With mBEEF, we obtain for the (110) tetragonal V-Mo compound V2Mo surface (I4/mmm, tetragonal) (10.6 Å film) (remark: doubtful: it includes the strain energy of another functional's geometry) a surface energy σ of 2.67 J/m2.

Calculations on a (100)-oriented surface of tetragonal rubidium chloride (RbCl2) (I4/mmm, tetragonal) (6.7 Å film) with LDA (remark: doubtful: it includes the strain energy of another functional's geometry) yield a surface energy σ of 0.27 J/m2.

With PBEsol, we obtain for the (001) orthorhombic Ba-Ca-Mg compound Ba3CaMg surface (Cmcm, orthorhombic) (12.5 Å film) a surface energy σ of 0.39 J/m2.

With MACE-MPA-0+D3(BJ) (machine-learned potential), we obtain for the (11-20) rhombohedral ordered Mg0.4Zn0.6S0.8Te0.2 surface (R3m, rhombohedral) (3.9 Å film) a surface energy σ of 0.39 J/m2.

With PBEsol, we obtain for the (10-11) rhombohedral V-Fe compound V6Fe7 surface (R-3m, rhombohedral) (11.8 Å film) (remark: doubtful) a surface energy σ of 3.24 J/m2.

With PBEsol, we obtain for the (100) surface of ZrInTe (I4/mmm) (4.0 Å film) a surface energy σ of 0.97 J/m2.

Calculations on the (100) tetragonal Sc-Rh-Au compound ScRhAu2 surface (I-4m2, tetragonal) (4.0 Å film) with PBEsol yield a surface energy σ of 1.65 J/m2.

Calculations on the (11-20) surface of BeHgZn2S4 (R3m) (9.4 Å film) with MACE-MPA-0 (machine-learned potential) yield a surface energy σ of 0.22 J/m2.

With HSE06, we obtain for the (001) orthorhombic Sr-Zn-Ga compound SrZnGa2 surface (Cmcm, orthorhombic) (10.1 Å film) (remark: doubtful: it includes the strain energy of another functional's geometry) a surface energy σ of 0.94 J/m2.

With PET-OMat-S (machine-learned potential), we obtain for a (11-20)-oriented surface of trigonal thallium chromium osmium oxide (TlCrOsO6) (P312, trigonal) (5.1 Å film) a surface energy σ of 0.18 J/m2.

With r2SCAN, we obtain for the (110) tetragonal Nb-Mo compound NbMo2 surface (I4/mmm, tetragonal) (9.0 Å film) a surface energy σ of 2.85 J/m2.

With vdW-DF-cx, we obtain for the (101) surface of TaIr2 (I41/amd) (7.7 Å film) (remark: doubtful: it includes the strain energy of another functional's geometry) a surface energy σ of 3.82 J/m2.

With SevenNet-l3i5 (machine-learned potential), we obtain for the (110) cubic Nb-Mn-Ru-Ir compound NbMnRuIr surface (F-43m, cubic) (6.5 Å film) a surface energy σ of 2.11 J/m2.

With r2SCAN, we obtain for the (11-20) surface of MgScS2 (R-3m) (10.8 Å film) a surface energy σ of 1.09 J/m2.

Calculations on the (100) monoclinic Cu-Al compound Cu7Al3 surface (C2/m, monoclinic) (12.8 Å film) with r2SCAN+D4 yield a surface energy σ of 2.02 J/m2.

Calculations on the (101) tetragonal Nb-Ir-Al compound NbIr4Al5 surface (P4/mmm, tetragonal) (8.7 Å film) with rev-vdW-DF2 (remark: doubtful: it includes the strain energy of another functional's geometry) yield a surface energy σ of 2.77 J/m2.